Simulation summary

With LDA, we obtain for face-centered cubic Al a DOS at the Fermi level of 0.409 states/eV per atom and an average vF of 14.33 10⁵ m/s.